Calculated properties

We ran HSE06//r²SCAN+rVV10 on the removal of one surface atom as H2O(g) on HCl-dosed m-WO3(001), initially clean, at an uptake of 3.7 HCl nm⁻² (cell area 1.08 nm²) (remark: not checked against measurements; an upper bound) and found that its removal energy (at the easiest site found, with any ligands taken from the surface) is 1.90 eV.
We ran RPBE on r²SCAN geometries on palladium diffusion via vacancies in RuAl in Pm-3m, #221 (Pd_Al + V_Al start, lowest-energy pair with Pd on the Ru site, rich limits from the elemental phases or spontaneous vacancy formation, competing phases ignored) (remark: the same calculation in r2SCAN missed its lab check; a structure wasn't relaxed in its final electronic state; a lower, disordered structure isn't counted; an upper bound; the vacancy wasn't relaxed in its final electronic state; diffusion in real samples may be far faster) and found that its activation energy of diffusion with equilibrium vacancies (Ru-rich) is 4.81 eV and its activation energy of diffusion with equilibrium vacancies (Al-rich) is 6.08 eV.
We ran a mean-field microkinetic model on RPBE//rev-vdW-DF2 (worse than guessing on published processes) on the thermal ALD process NiCl2 → Si3H8 for NiSi on NiSi(010) with mixed Ni/Si termination, axes b < a < c (doses: 10 Pa for 2 s then 100 Pa for 10 s, with 5 s purges) (remark: this model missed its lab check; growth may be false or begin too cold, as the functionals may put it too far downhill; growth from the precursor alone may be false; some by-products' volatility is assumed; saturation is unsure, as dense layers rebuild the surface; a dose's limit may be the assumed depth at some temperatures) and found that its lowest temperature of the ALD window (scanned from 50 to 400 °C) is 100 °C and its highest temperature of the ALD window (scanned from 50 to 400 °C) is 400 °C.
We ran DFT (LDA) on a bilayer of ZrSSe (Se-Zr-S from the bottom) on PtSe2 in AbC AbC stacking (sites lettered from the bottom, anions in capitals, strained to a common lattice) (remark: not checked against measurements; rough, as the gap is nearly or fully closed) and found that its interlayer spacing between the facing atomic planes is 2.664 Å, its electrostatic potential step (vacuum above minus below) is 31.0 mV, its interlayer shear mode of rigid layers is 25.9 cm-1 and its interlayer breathing mode of rigid layers is 36.8 cm-1.
When Ru in place of one Si atom 0.4 Å below the Sc-terminated ScSi(010) surface (axes c < a < b) is calculated with rev-vdW-DF2, the height of Ru above the clean surface's top atoms is -0.37 Å, the displacement of Ru from the lattice site is 0.02 Å, the distance from Ru to the nearest Si is 2.48 Å, the distance from Ru to the nearest Sc is 2.61 Å, the Bader charge of Ru is -1.85 e and the largest displacement of a host atom is 0.14 Å.
When gaseous RhCp(C2Me2) (name: (2-butyne)(cyclopentadienyl)rhodium) is calculated with binary-encounter-Bethe (BEB) theory on Hartree-Fock orbitals with an ωB97M-V threshold (remark: not checked against measurements), the electron-impact ionization rate coefficient (Maxwellian electrons, kT = 2 eV) is 1.3e-15 m³/s.
When an In atom (with a share of the trapped electrons; neighbours O at 2.19, 2.25, 2.27 and 2.27 Å; nearest metal In at 2.98 Å; 2.76 Å from the defect) at interstitial H (charge -1; as a hydroxyl; nearest metals Ga at 2.5 Å, Ga at 2.6 Å, Ga at 2.6 Å, In at 2.8 Å and In at 2.8 Å) in In-Ga-Zn oxide (amorphous, 3:2:1 metal atomic ratio) is calculated with DFT (r2SCAN) (remark: not checked against measurements; a learned potential made the glass; it may ionize in a larger cell; metals trap two of the electrons, and in HSE06 such forms are almost never as stable as charge +1; includes a lasting rearrangement of the glass; without the cell's charged background, about 0.2 eV higher per unit of positive charge; with the core hole its sign may differ), the initial-state In 1s binding-energy shift (relative to its element's mean in the defect-free film) is 0.57 eV and the initial-state In 1s binding-energy shift (relative to the same atom without the defect) is 0.25 eV.
We ran hybrid DFT (HSE06) on O-vacancy defect near the interface between Si4O5N2 and Si(001) (0.8 Å into the amorphous Si4O5N2 from interface 1, total charge 0, reaction: among the atoms of Si-Si + HF, a step that breaks F-H and forms Si-F and Si-H) (remark: one path at one site in one model; a more direct path may be much lower; an end point may not be fully relaxed; may include a change elsewhere in the stack; the climb out of an intermediate well exceeds this barrier; more than one step, with one saddle converged; not checked against measurements) and found that its forward barrier is 0.11 eV.
When La_i in amorphous La2Si2O7 (Fermi level at the middle of the band gap) is calculated with DFT (r2SCAN) (remark: not checked against measurements; a learned potential made the glass), the most stable charge state is 3 e.
When the reaction Mg-O + H2 → Mg-H + H-O of one molecule with one Mg-O bond in amorphous MgSiO3 (at one 1.99 Å bond picked as typical, with the attacked Mg bonded to 5 O, and the leaving O to 1 Si and 2 Mg at angles of 121° and 145° to the bond) is calculated with rev-vdW-DF2 on r²SCAN+rVV10 geometries (remark: barely checked against measurements; a learned potential made the glass; other bonds change too; probably about 0.2 eV too low, to judge by coupled cluster on molecules; the search is unsure in glasses with a metal; the attacked bond doesn't fully break; a higher saddle may lie on the way), the transition-state energy (relative to the free gas and the empty glass) is 2.05 eV and the activation barrier (from the molecule's lowest state beside the bond) is 1.75 eV.
When a Ga atom (neighbours O at 1.81, 1.84 and 1.86 Å; nearest metal Ga at 2.73 Å; 1.86 Å from the defect) with the most spin in its sphere at an O vacancy with one H 2.2 Å away (charge 0; as H on metal; the missing O was bonded to 2 Ga and 1 Zn; the metals nearest to the vacant site are Ga at 1.8 Å, Ga at 2.0 Å, Zn at 2.4 Å, Ga at 3.1 Å and Ga at 3.1 Å) in amorphous Ga-Zn oxide (Ga:Zn = 5:1) is calculated with HSE06 on r²SCAN geometries (remark: not checked against measurements; a learned potential made the glass; this method's Ga and In couplings were 30 to 70% too small in two measured radicals; the isotropic part lacks core polarization; this form is never the stable one in HSE06), the isotropic ⁶⁹Ga hyperfine coupling is 972 MHz, the principal ⁶⁹Ga hyperfine value (smallest in size) is 905 MHz, the principal ⁶⁹Ga hyperfine value (middle in size) is 909 MHz and the principal ⁶⁹Ga hyperfine value (largest in size) is 1101 MHz.
When an Al atom (bonded to O and 2 C, and to O of the surface) of intact adsorbed AlMe2(OiPr) on bare α-quartz SiO2(0001), closed by siloxane bridges (surface coverage 0.70 nm⁻²) is calculated with HSE06 ΔSCF on r²SCAN+rVV10 geometries (remark: not checked against measurements), the core-level Al 2p3/2 binding-energy shift (relative to Al bonded to O and 2 C in gaseous AlMe2(OiPr)) is -0.09 eV.
We ran r²SCAN+rVV10 on the etch reaction FeF3(s) + 2 HCl(g) → FeFCl2(g) + 2 HF(g) of FeF3(s) in R-3c and found that its overall reaction energy per atom removed is 2.32 eV.
We ran LAK ΔSCF on r²SCAN geometries on an O atom (neighbours Ga at 1.84 Å (which has 4 O), Zn at 2.03 Å (4 O), Zn at 2.09 Å (4 O), Zn at 2.17 Å (3 O); 2.99 Å from the defect) at an O vacancy holding one H (charge +1; as H on metal; the missing O was bonded to 1 Ga and 2 Zn; nearest metals Zn at 1.7 Å, Zn at 1.8 Å, Ga at 2.9 Å, Zn at 3.0 Å and Zn at 3.5 Å) in amorphous Ga-Zn-O with Ga:Zn = 1:5 (remark: not checked against measurements; a learned potential made the glass; without the cell's charged background, about 0.2 eV higher per unit of positive charge) and found that its core-level O 1s binding-energy shift (relative to its element's mean in the defect-free film) is 0.02 eV.
When a Cl atom (in Cl3Si; bonded to Si, and to Cu of the surface) of reacted SiCl4 (split into Cl3Si (on Cu and O) and Cl (on Cu)) on pristine Cu2O (111) facet (surface coverage 0.81 nm⁻²) is calculated with r²SCAN on r²SCAN+rVV10 geometries (remark: another termination may be more stable; the surface is metastable, as it has a lower form; includes a rearrangement of the slab; other products may be lower; less sure, as electrons probably drifted into a level that the hole pulls down), the Bader charge of Cl (with the core hole, counting its charge) is -0.05 e and the adsorbate's gain of Bader electrons with the core hole (which overstates the charge transfer) is 0.27.
We ran ωB97X-D3(BJ) on the gas-phase protolysis NiCp(NO) + HI → NiI(NO) + CpH (remark: spin-contaminated) and found that its Ni-I distance (new bond in the first product) is 2.38 Å, its Ni-I Mayer bond order (new bond in the first product) is 1.16 and its Hirshfeld charge on the Ni in the first product is 0.19 e.
We ran r²SCAN+rVV10 on the reaction Ge-Se + HCl → Ge-Cl + H-Se of one molecule with one Ge-Se bond in GeSe2 glass (in the activated complex for reaction at Ge in 4-fold Se coordination, cleaving a typical 2.35 Å bond to Se that links 2 Ge at an angle of 107°) (remark: a learned potential made the glass; the highest of 2 saddles) and found that its imaginary wavenumber with the rest of the glass held still is 380 cm-1, its distance from the attacked Ge to the leaving Se is 2.52 Å, its distance from the attacked Ge to the molecule's Cl is 3.01 Å, its distance from the molecule's Cl to the transferred H is 2.03 Å and its distance from the leaving Se to the transferred H is 1.53 Å.
When Ba on Hf's site next to interstitial H in monoclinic HfO2 in P21/c (net spin 1 μB at charge -2 and 0 μB at charge -3) is calculated with HISS (remark: one charge is never the lowest (negative U); one vibration describes it poorly; the host also self-traps holes; from an extrapolated curve; such barriers missed their lab check, and real ones can be far lower), the classical capture barrier from the configuration-coordinate curves (hole capture at charge -3) is 0.57 eV.
We ran ωB97M-V/SMD//B3LYP-D4 on the first transition state in the aqueous cleavage of the Si-N bond of SiF3-N(CH3)2 (a cluster model of SiCN) by HF2⁻ (3 further explicit waters, etchant at 1 mol/L, associative path; at this point: Si-F forms and H transfer) and found that its Si-N Wiberg bond order (bond to the leaving group) is 0.83, its intrinsic atomic orbital charge on the central Si is 2.01 e, its intrinsic atomic orbital charge on the leaving N is -0.72 e and its Si-F Wiberg bond order (forming bond) is 0.17.
We ran r²SCAN+rVV10 on the polar Pca2₁ phase of HfO2 with 6.25 cat.% Sr and 6.25 cat.% W (zero external stress, random alloy modelled by one Hf28Sr2W2O64 SQS) (remark: not checked against measurements) and found that its lattice constant a is 5.249 Å, its lattice constant b is 5.051 Å and its lattice constant c is 5.076 Å.
When the reaction N2H4* → 2 NH2* on Rh(111) precovered with 11.9 F per nm² (1.01 nm² cell) is calculated with harmonic transition-state theory on r²SCAN+rVV10//rev-vdW-DF2 (remark: the same calculation in rev-vdW-DF2 missed its lab check on clean surfaces' barriers; the slab's lower magnetic state isn't used), the log10 of the forward rate constant in s⁻¹ (200 °C) is -9.4, the log10 of the forward rate constant in s⁻¹ (300 °C) is -5.4 and the log10 of the forward rate constant in s⁻¹ (400 °C) is -2.6.
We ran optB88-vdW//rev-vdW-DF2 on NH3* dissociation to NH2* + H* on NH/Mo(321) with 14.4 NH species/nm² (A = 1.11 nm²) (remark: the same calculation in rev-vdW-DF2 missed its lab check on clean surfaces' barriers; the search may have missed a lower arrangement of the layer; any barrier to entering the layer is left out) and found that its energy of the transition state relative to the gas-phase reactant is -0.21 eV.
We ran r²SCAN + T-matrix and Boltzmann transport on cadmium incorporated on the silicon sublattice (Cd_Si) in beta-Si3N4 (1E20 defects/cc, defect charge -2, free-carrier scattering off) (remark: this method missed its lab check on dopants that give free carriers; the defect's scattering is probably a little low; this method makes the pure crystal's conductivity far too high) and found that its lattice thermal conductivity at 300 K (perpendicular to c) is 42.3 W/(m K) and its lattice thermal conductivity at 300 K (along c) is 76.1 W/(m K).
When the calcium–fluorine complex (Ca_Al–F_O) in alpha-Al2O3 (charge -1, spin 1/2, about C1 symmetry, nucleus: Al with 5 O at 1.83 to 2.03 Å, with the most spin) is calculated with hybrid DFT (HSE06) (remark: this charge is never the stable one), the quadrupole coupling eQVzz/h of ²⁷Al is -8.86 MHz, the field-gradient asymmetry η is 0.24, the net spin on the atom (in its Voronoi cell) is 0.322 electrons, the net s spin on the atom (in its PAW sphere) is 0.080 electrons, the net p spin on the atom (in its PAW sphere) is 0.068 electrons and the net d spin on the atom (in its PAW sphere) is 0.018 electrons.